Calculated properties

When a gold substitutional on palladium (Au(Pd)) (site 1 of 5) in MgHf3Pd12 (No. 123) (1-in-24 replacement) is calculated with N12 (remark: doubtful), the near-Fermi-level density of states (DOS, window half-width ≈ 0.4 eV) is 0.239 states/eV per atom. We ran PBEsol on a potassium substitutional on strontium (K(Sr)) in Sr2Pt3NiAl4 (No. 21) (1-in-6 replacement) and found that its near-Fermi-level density of states (DOS, window half-width ≈ 0.4 eV) is 0.505 states/eV per atom. We ran OFR2 on Ti9Ge2Te16 (R3m) (far pair) and found that its near-Fermi-level density of states (DOS, window half-width ≈ 0.4 eV) is 0.523 states/eV per atom. We ran OFR2 on a palladium substitutional on silver (Pd(Ag)) (next to 5 Ag and 7 Al) in Ag4Al5 (No. 12) (1-in-12 replacement) and found that its near-Fermi-level density of states (DOS, window half-width ≈ 0.4 eV) is 0.304 states/eV per atom. When a nickel substitutional on platinum (Ni(Pt)) in La2Pt6PdB (No. 166) (1-in-24 replacement) is calculated with r2SCAN, the near-Fermi-level density of states (DOS, window half-width ≈ 0.4 eV) is 0.483 states/eV per atom. We ran PBEsol on a neutral P-on-Cu antisite in LaCu4AsP2 (P4/nmm) (32-atom cell) and found that its near-Fermi-level density of states (DOS, window half-width ≈ 0.4 eV) is 0.224 states/eV per atom. When a neutral nitrogen vacancy defect (v(N)) (site 2 of 4) in Hf3Zr2CN4 (No. 160) (30-site supercell) is calculated with r2SCAN+D3(BJ)-ATM, the near-Fermi-level density of states (DOS, window half-width ≈ 0.4 eV) is 0.280 states/eV per atom. We ran HSE06 on HfAlC2 (No. 123) and found that its near-Fermi-level density of states (DOS, window half-width ≈ 0.4 eV) is 0.453 states/eV per atom. We ran PBEsol on Nb2Si2BiSb (No. 99) and found that its near-Fermi-level density of states (DOS, window half-width ≈ 0.4 eV) is 0.263 states/eV per atom and its mixing energy relative to NbSiSb and NbSiBi in the P4/nmm structure is 7.498 meV/atom. We ran r2SCAN on Co4NiSi5 (No. 83) and found that its near-Fermi-level density of states (DOS, window half-width ≈ 0.4 eV) is 0.391 states/eV per atom, its spin polarization near the Fermi level is -46.34 % and its largest local magnetic moment (spin contribution) is 0.819 Bohr magnetons. When neutral antisite hafnium on the copper sublattice (Hf(Cu)) in HfTiNi2Cu2Ga2 (No. 115) (32-site supercell) is calculated with PBEsol, the near-Fermi-level density of states (DOS, window half-width ≈ 0.4 eV) is 0.445 states/eV per atom. We ran PBEsol on Y2IrNi3As4 (No. 115) and found that its near-Fermi-level density of states (DOS, window half-width ≈ 0.4 eV) is 0.490 states/eV per atom. When an iridium substitutional on cobalt (Ir(Co)) (site 1 of 3) in Rh2Co5 (No. 166) (Ir doping level: 20%) is calculated with MVS, the near-Fermi-level density of states (DOS, window half-width ≈ 0.4 eV) is 1.064 states/eV per atom, the spin polarization near the Fermi level is -46.18 %, the total magnetization of the cell is 9.066 Bohr magnetons and the largest local magnetic moment (spin contribution) is 2.007 Bohr magnetons. When a carbon substitutional on boron (C(B)) in Ta5GaB2 (No. 69) (1-in-8 replacement) is calculated with PBEsol, the near-Fermi-level density of states (DOS, window half-width ≈ 0.4 eV) is 0.441 states/eV per atom. When a silicon substitutional on antimony (Si(Sb)) (3-fold site) in BaSb3 (No. 12) (1-in-24 replacement) is calculated with PBEsol, the near-Fermi-level density of states (DOS, window half-width ≈ 0.4 eV) is 0.226 states/eV per atom. When a phosphorus substitutional on carbon (P(C)) (site 4 of 4) in Ta4V3C7 (No. 166) (P doping level: 14.3%) is calculated with PBEsol, the near-Fermi-level density of states (DOS, window half-width ≈ 0.4 eV) is 0.496 states/eV per atom.